| Crystal | Case | Functional | Remark | Segregation energy from an interstitial site in bulk Si (negative if bound) (most stable site) [eV] |
|---|---|---|---|---|
| interstitial H at the Σ3 (111)[1-10] symmetric tilt grain boundary in diamond-cubic Si | charge -1, one solute atom per 1.16 nm² | PBEsol | not checked against measurements; no finite-size charge correction | -0.15 |